Task: estimate the GW (G0W0 from PBEsol) result for HfZrO4 (P-4m2, No. 115).
Answer: calculated direct band gap 6.112 eV

Q: What does hybrid DFT (HSE06) give for Cu5Ag3O4 (C2, No. 5)?
A: The calculated direct band gap is 1.655 eV.

Q: What does GW (G0W0 from PBE) give for Sn2ZrSiO8 (C2/m, No. 12)?
A: The calculated direct band gap is 3.724 eV.

Task: estimate the HSE06@PBE result for NbLaPb2O6 (C2/m, No. 12) (+1% biaxial strain parallel to (010)).
Answer: calculated direct band gap 3.282 eV

Q: What does rev-vdW-DF2 give for SnPbSSe (Amm2, No. 38) ([100] axis strained by -3%, remaining dimensions unchanged)?
A: The calculated direct band gap is 0.583 eV.

Task: estimate the hybrid DFT (HSE06) result for rhombohedral AlBiO3 (R3c, No. 161).
Answer: calculated direct band gap 4.224 eV

Q: What does DFT (PBEsol) give for SnTiSrBaO6 (I-4, No. 82)?
A: The calculated direct band gap is 3.073 eV.

Task: estimate the DFT (r2SCAN) result for Cd3MgS4 (Pm, No. 6) (cell parameters taken from MgZn3S4).
Answer: calculated direct band gap 2.327 eV

Experiment gives unstrained SiC (3C, F-43m) a smallest direct gap of 5.8 eV (X5v-X1c critical point transition, assigned with band calculation, reflectivity).
Q: What does DFT (PBE) give for 8H-silicon carbide (P6_3mc, No. 186) (+3% biaxial strain parallel to (0001))?
A: The calculated direct band gap is 2.835 eV.

Q: What does SCAN give for Al6P5As (C222, No. 21)?
A: The calculated direct band gap is 1.865 eV.

Task: estimate the HSE06@PBE result for cubic CsPbBr3 (Pm-3m) (+3% shear strain between [110] and [001]).
Answer: calculated direct band gap 1.939 eV

Q: What does hybrid DFT (HSE06) give for GaScO3 (R3c, No. 161)?
A: The calculated direct band gap is 5.709 eV.